At the r2SCAN+D3(BJ)-ATM level, SbGaO3 in Pcca (remark: without LO-TO splitting) shows a top optical phonon of 809 cm⁻¹.
According to PET-OMat-S (machine-learned potential), Pb3GeSn2 in P3m1 (remark: without LO-TO splitting) has a top optical phonon of 183 cm⁻¹.
At the PBEsol level, Mn2SnS4 in Cmmm (+2.25% shear strain between [010] and [100]) (remark: without LO-TO splitting) shows a top optical phonon of 303 cm⁻¹.
According to MACE-MPA-0 (machine-learned potential), perovskite YRuO3 ((010)-plane biaxial strain: +2.4%, cell clamped out of plane) (remark: without LO-TO splitting) has a top optical phonon of 476 cm⁻¹.
At the SevenNet-l3i5 (machine-learned potential) level, ScAgIn2 in Fm-3m (remark: without LO-TO splitting) shows a top optical phonon of 135 cm⁻¹.
According to MACE-MPA-0 (machine-learned potential), paramontroseite VO2 ((001)-plane biaxial strain: -1%) (remark: without LO-TO splitting) has a top optical phonon of 703 cm⁻¹. In experiments on unstrained VO2 (low-temperature phase, P21/c), the highest zone-centre phonon is 710 cm⁻¹ (infrared-active, E perpendicular to a_m, infrared spectroscopy).
At the PBEsol level, Ba2SnS4 in Ama2 (remark: without LO-TO splitting) shows a top optical phonon of 339 cm⁻¹.
According to PBEsol, SrYAl2 in Amm2 (remark: without LO-TO splitting) has a top optical phonon of 309 cm⁻¹.
At the HSE06 level, Li2GeMoN4 in I-4 ((001)-plane biaxial strain: +2%, cell clamped out of plane) (remark: without LO-TO splitting) shows a top optical phonon of 953 cm⁻¹.
At the PBEsol level, MgSc2Zr in P4/mmm (remark: without LO-TO splitting) shows a top optical phonon of 242 cm⁻¹.
At the LDA level, CsCl-type CoGa ((111)-plane biaxial strain: +3%, cell clamped out of plane) (remark: without LO-TO splitting) shows a top optical phonon of 245 cm⁻¹.
According to HSE06, ScPdZnSn in F-43m (remark: without LO-TO splitting) has a top optical phonon of 208 cm⁻¹.